rev-vdW-DF2 predicts that an ultrathin sheet of AlGeTe3 (#36) (1L) has an enthalpy of formation of -0.1 eV/atom.

LDA predicts that Ni2Pt2CoSi4 (#156) (remark: doubtful: it includes the strain energy of another functional's geometry) has an enthalpy of formation of -0.4 eV/atom.

r²SCAN+D3(BJ)-ATM predicts that CuScY (#107) has an enthalpy of formation of -0.1 eV/atom.

PET-MAD-S 1.6 (machine-learned potential) gives CuV3 (#65) an enthalpy of formation of 0.0 eV/atom.

BEEF-vdW gives PbCs2GeSb2 (#8) (remark: doubtful: it includes the strain energy of another functional's geometry) an enthalpy of formation of -0.3 eV/atom.

optB86b-vdW gives NiPt2Cr (#123) (remark: doubtful: it includes the strain energy of another functional's geometry) an enthalpy of formation of -0.2 eV/atom.

PET-OMAD-S (machine-learned potential) gives Ti2Ag2Sc2Se7S (#8) an enthalpy of formation of -1.1 eV/atom.

PET-MAD-S 1.6 (machine-learned potential) predicts that Bi3Ag16Ca4Sb (#215) has an enthalpy of formation of -0.2 eV/atom.

HSE06 gives Pt2Nb3Zr3 (#155) (remark: doubtful: it includes the strain energy of another functional's geometry) an enthalpy of formation of -0.6 eV/atom.

rMS-RPBEl gives TiZr2HfO8 (#21) an enthalpy of formation of -3.2 eV/atom.

LDA gives Sc2I3 (#12) (remark: doubtful: it includes the strain energy of another functional's geometry) an enthalpy of formation of -1.3 eV/atom.

BLYP predicts that BiAu6In3Sb2 (#8) (remark: doubtful: it includes the strain energy of another functional's geometry) has an enthalpy of formation of 0.1 eV/atom.

MACE-MPA-0 (machine-learned potential) gives InGa2Sb3 (C2221) an enthalpy of formation of 0.0 eV/atom.

optB86b-vdW gives MoCu2Se4 (#121) (remark: doubtful: it includes the strain energy of another functional's geometry) an enthalpy of formation of -0.3 eV/atom.

r²SCAN+SOC predicts that ZnSr2Ba2 (#139) (remark: doubtful: it includes the strain energy of another functional's geometry) has an enthalpy of formation of -0.1 eV/atom.

LDA gives Ag2ZnY3 (#164) (remark: doubtful: it includes the strain energy of another functional's geometry) an enthalpy of formation of -0.3 eV/atom.

N12 predicts that Mo3TaTi (#42) (remark: doubtful: it includes the strain energy of another functional's geometry) has an enthalpy of formation of -0.1 eV/atom.

HSE06 predicts that Cd4S3Se (#47) has an enthalpy of formation of -0.6 eV/atom.

mBEEF predicts that PdPt2B (#63) (remark: doubtful: it includes the strain energy of another functional's geometry) has an enthalpy of formation of -0.3 eV/atom.

r2SCAN predicts that Zn3V2O8 (R-3m) has an enthalpy of formation of -2.1 eV/atom.

r²SCAN+rVV10 gives Sc2SiS (#166) an enthalpy of formation of -1.5 eV/atom.

PET-OMat-S (machine-learned potential) predicts that PdCaAs2 (#63) has an enthalpy of formation of -0.7 eV/atom.

PBEsol predicts that Zr3Ti2N5 (Immm) has an enthalpy of formation of -1.9 eV/atom.

r²SCAN+D3(BJ)-ATM gives MoNbS2Se2 (#8) an enthalpy of formation of -1.0 eV/atom.